DFT results

crystal & space group & system & theory & remark & longitudinal acoustic velocity (polycrystalline average) [km/s] & S-wave velocity of the polycrystalline material [km/s] & Debye characteristic temperature from elastic data [K] \\
\hline
VRu7 & #225 & constrained to the VNi7 lattice & MACE-MPA-0 (machine-learned potential) & - & 8.982 & 4.310 & 646.0 \\
Ru2FeAl & #225 & - & MACE-MPA-0 (machine-learned potential) & not the ground state & 6.609 & 3.613 & 504.4 \\
Pd2NiIn & #123 & - & r²SCAN & - & 4.713 & 2.318 & 314.2 \\
CoCu3 & #221 & - & PET-OMat-S (machine-learned potential) & - & 4.967 & 2.425 & 358.0 \\
Ta7Co & #229 & - & PET-OMat-S (machine-learned potential) & - & 3.961 & 1.678 & 218.4 \\
antiperovskite Co3CuN & - & - & LDA & doubtful & 6.660 & 3.477 & 546.3 \\
Ga2Al2PSb3 & C2 & - & r²SCAN & - & 4.944 & 2.867 & 316.9 \\
KBa2O6I & #225 & - & PBEsol & - & 4.755 & 2.416 & 320.8 \\
CsHgCl3 & #221 & constrained to the CsPbCl3 lattice & r²SCAN & - & 2.197 & 1.264 & 126.0 \\
Zn3CuSe4 & #215 & - & PBEsol & - & 4.149 & 1.941 & 233.1 \\
HfCo5 & #65 & - & PBEsol & - & 5.501 & 2.930 & 428.9 \\
Sc2RuAu & #225 & - & PET-MAD-S 1.6 (machine-learned potential) & - & 4.471 & 2.015 & 260.6 \\